Simulation summary

At the RPBE//rev-vdW-DF2 level, the reaction Cu(dmap)2* → Cu(CH3N(CH3)CH2C(CH3)O)(dmap)* + H* on Al/Cu-terminated θ-CuAl2(101) (dmap: 1-dimethylamino-2-propoxide) (remark: the barrier may be far too high, as the path may not begin at the reactant's lowest pose; it probably has a faster way to split) shows a transition-state energy relative to the gas-phase reactant of -0.80 eV. According to r²SCAN+rVV10//rev-vdW-DF2, the SiH<sub>3</sub>CH<sub>3</sub>* → CH<sub>3</sub>* + SiH<sub>3</sub>* step on Si-terminated NiSi<sub>2</sub>(111) already holding 5.2 CH<sub>2</sub>CHCH<sub>2</sub>* per nm² (1.15 nm² cell) (remark: the same calculation in rev-vdW-DF2 missed its lab check on clean surfaces' barriers; the layer has a lower arrangement that the search missed; the barrier may be too high, as the path starts above the reactants' lowest state; the layer rearranges into a higher form than its reference, and a lower one may exist; the search may have missed a lower arrangement of the layer) has a transition-state energy relative to the gas-phase reactant of 2.94 eV. At the RPBE//rev-vdW-DF2 level, the reaction Mo(CH2CHCH2)Cp(CO)2* → MoCp(CO)2* + CH2CHCH2* on Mo(321) precovered with 1.8 CH2CHCH2 per nm² (1.67 nm² cell) (remark: the barrier may be far too high, as the path may not begin at the reactant's lowest pose; the layer rearranges into a higher form than its reference, and a lower one may exist; the search may have missed a lower arrangement of the layer; the saddle is mainly another motion than the bond's breaking) shows a transition-state energy relative to the gas-phase reactant of -0.61 eV. At the r²SCAN+rVV10//rev-vdW-DF2 level, the reaction Co(CO)3(NO)* → Co(CO)3* + NO* on Si-terminated CoSi2(111) precovered with 8.1 H per nm² (1.12 nm² cell) (remark: the same calculation in rev-vdW-DF2 missed its lab check on clean surfaces' barriers; counts from the reactant's rearranged layer; the top may be too high, as its layer is in a higher form than the reactant's; any barrier to entering the layer is left out; DFT didn't follow the whole path) shows a transition-state energy relative to the gas-phase reactant of -0.31 eV. At the r²SCAN+rVV10//rev-vdW-DF2 level, O loss from adsorbed HCOOH to give CHOH* and O* on Ir(111) after preadsorption of 1.9 C5H5 per nm² (1.61 nm² cell) (remark: the same calculation in rev-vdW-DF2 missed its lab check on clean surfaces' barriers; the layer has a lower arrangement that the search missed; any barrier to entering the layer is left out) shows a transition-state energy relative to the gas-phase reactant of -0.03 eV. At the rev-vdW-DF2 level, adsorbed CH<sub>3</sub>CH(CH<sub>3</sub>)OH → adsorbed CH<sub>3</sub>C(CH<sub>3</sub>)OH + adsorbed H on Ru(0001) bearing 1.9 adsorbed chd per nm² (1.59 nm² cell, chd: 1,3-cyclohexadiene) (remark: this method missed its lab check on clean surfaces' barriers; any barrier to entering the layer is left out) shows a transition-state energy relative to the gas-phase reactant of 0.10 eV. At the r²SCAN+rVV10//rev-vdW-DF2 level, H abstraction from CH<sub>3</sub>CH(CH<sub>3</sub>)OH* forming CH<sub>3</sub>C(CH<sub>3</sub>)OH* and H* on Rh(111) functionalized with 1.9 acac per nm² (1.57 nm² cell, acac: acetylacetonate) (remark: the same calculation in rev-vdW-DF2 missed its lab check on clean surfaces' barriers; the barrier may be too high, as the path starts above the reactants' lowest state; any barrier to entering the layer is left out; the slab's lower magnetic state isn't used) shows a transition-state energy relative to the gas-phase reactant of -0.16 eV. At the optB88-vdW//rev-vdW-DF2 level, the reaction SiH3CH3* → CH3* + SiH3* on Si-terminated tetragonal WSi2(112) precovered with 18.5 W per nm² (1.24 nm² cell) (remark: the same calculation in rev-vdW-DF2 missed its lab check on clean surfaces' barriers; the layer is metastable; only an estimate, as no saddle converged; further bonds break past the saddle) shows a transition-state energy relative to the gas-phase reactant of -2.67 eV.